Calculated properties

Tl4PbTe3 in I4/mcm by HSE06 with spin-orbit coupling where it matters, at 300 K => HSE06 density-of-states hole mass mdh 0.62 m_0
Ag2MgSnSeS3 in Cm by HSE06 with spin-orbit coupling where it matters, at 300 K => HSE06 density-of-states hole mass mdh 1.38 m_0
Ga12Al3BiP16 in I-43m, carriers: holes by HSE06 with spin-orbit coupling where it matters, at 300 K => HSE06 density-of-states hole mass mdh 5.39 m_0
CuTaS3 in Pnma by HSE06 with spin-orbit coupling where it matters, at 300 K => HSE06 density-of-states hole mass mdh 2.83 m_0
chalcopyrite cadmium tin diphosphide by HSE06 with spin-orbit coupling where it matters, at 300 K => HSE06 density-of-states hole mass mdh 0.44 m_0
Ga2SnTe4 in I-4 by HSE06 with spin-orbit coupling where it matters, at 300 K => HSE06 density-of-states hole mass mdh 1.71 m_0
AgAl3As2Te2 in Cmm2 by HSE06 with spin-orbit coupling where it matters, at 300 K => HSE06 density-of-states hole mass mdh 0.60 m_0
InSiS3 in R-3 by HSE06 with spin-orbit coupling where it matters, at 300 K => HSE06 density-of-states hole mass mdh 1.84 m_0
Cu2MgSiTe4 in I-42m by HSE06 with spin-orbit coupling where it matters, at 300 K => HSE06 density-of-states hole mass mdh 0.59 m_0
PtSnS in P2_13 by HSE06 with spin-orbit coupling where it matters, at 300 K => HSE06 density-of-states hole mass mdh 1.26 m_0
Ga4SnSb2Te in I-42m by HSE06 with spin-orbit coupling where it matters, at 300 K => HSE06 density-of-states hole mass mdh 0.47 m_0
Ga2SiSe in I-42d by HSE06 with spin-orbit coupling where it matters, at 300 K => HSE06 density-of-states hole mass mdh 0.66 m_0
kesterite Ag2ZnGeS4 by HSE06 with spin-orbit coupling where it matters, at 300 K => HSE06 density-of-states hole mass mdh 1.53 m_0